compound  space group  case  theory  remark  result
Ni6GeSi  P4/mmm  -1% biaxial strain in the (001) plane  PET-OMAD-S (machine-learned potential)  -  cell volume per atom 10.5 Å3/atom
Fe2PtNi  I4/mmm  -  EAM (force field)  without LO-TO splitting  highest Γ-point phonon frequency 269 cm^-1
Li$_{2}$MnV$_{3}$O$_{8}$  R3m, no. 160  -  r²SCAN  -  magnetic moment per atom 0.57 μ_B/atom
NaInCl4  P3m1  -  PBE+D3(BJ)  without LO-TO splitting  highest Γ-point phonon frequency 261 cm^-1
GaCdInO4  R3m  at 7.5 GPa  r²SCAN  -  cell volume per atom 12.2 Å3/atom
BaPbTiSnO$_{6}$  Aem2, no. 39  -  SevenNet-l3i5 (machine-learned potential)  -  bulk modulus B 47 GPa
SnWO5  Pm  -2.4% uniaxial strain along [001]  PBE  -  maximum distance from W to its first-shell neighbors 2.043 Å; mean lateral strain ε$_{lat}$ 0.354 %
SnSi2C3  P3m1  -  r2SCAN+D3(BJ)  -  formation energy per atom 0.14 eV/atom
Hf2Ti2VSi3  Pm  -  PBE  -  DOS within ~0.2 eV of E$_{F}$ 0.677 states/eV per atom; near-E$_{F}$ spin polarization 2.48 %; maximum local spin moment 0.462 μB
W3MoSe7Te  P3m1  +1% uniaxial strain along [1-100]  rev-vdW-DF2  -  mean lateral strain ε$_{lat}$ -0.211 %
hcp Ir  P6$_{3}$/mmc, no. 194  at p = 10 GPa  PET-OMat-S (machine-learned potential)  -  wavenumber of the lowest-lying optical phonon at the Brillouin zone centre (negative if imaginary) 118.9 cm^-1
HfV$_{3}$O$_{8}$  P2/m, no. 10  -  PBEsol+U  -  magnetic moment per atom 0.25 μ_B/atom
ordered Ge$_{2.5}$Si$_{0.5}$N$_{4}$  I$\bar{4}$, no. 82  -  PBEsol  -  calculated bandgap 1.99 eV
ordered SnS$_{1.5}$Se$_{0.5}$  Pm, no. 6  biaxially strained by +3% in the (100) plane  HSE06  -  calculated smallest valence-to-conduction band gap at the same k-point 1.513 eV
CaTi$_{2}$O$_{5}$  Pmmn, no. 59  at p = 15 GPa  HSE06  -  calculated smallest valence-to-conduction band gap at the same k-point 3.618 eV
MgCdZn$_{2}$O$_{4}$  Pm, no. 6  (100) plane strained biaxially by +3%, remaining dimensions unchanged  HSE06@PBE  -  calculated bandgap 2.19 eV
HfTi3Nb2N6  P3m1  at 6 GPa  RPBE  -  DOS within ~0.4 eV of E$_{F}$ 0.413 states/eV per atom
GeSiN$_{2}$O  Cm, no. 8  uniaxially strained by -0.5% along [100]  PBE  -  lattice parameter a 5.645 Å; cell length b 9.179 Å; c-axis lattice parameter 5.036 Å; density 3.684 g/cm^3; average nearest-neighbour interatomic distance 1.720 Å; smallest first-neighbour distance of nitrogen 1.725 Å
V$_{5}$CN$_{4}$  R$\bar{3}$m, no. 166  biaxially strained by -2% in the (11$\bar{2}$0) plane  PET-OMAD-S (machine-learned potential)  -  E$_{strain}$ 11.38 meV/atom; avg. in-plane stress (+ = tension) -10.78 GPa
rutile-type ZnF$_{2}$  -  uniaxially strained by -3% along [001]  PBE  -  average electron effective mass 0.44 m0
ordered Ga$_{0.5}$Al$_{0.5}$N  R3m, no. 160  (0001) plane strained biaxially by +3%, remaining dimensions unchanged  LDA  without LO-TO splitting  highest Γ-point phonon frequency 688 cm^-1
LiCrAs$_{2}$O$_{7}$  C2, no. 5  -  PBE+U  -  cell volume per atom 12.0 Å3/atom
L12-ordered Cu$_{3}$Ag  -  (001) plane strained biaxially by +2%, remaining dimensions unchanged  TPSS  -  calculated bandgap 0.00 eV
TiNb$_{5}$W$_{2}$C$_{4}$  Pm, no. 6  uniaxially strained by +0.8% along [001]  PBEsol  -  DOS within ~0.4 eV of E$_{F}$ 0.432 states/eV per atom; E$_{strain}$ 0.813 meV/atom; uniaxial tensile stress (negative in compression) 2.858 GPa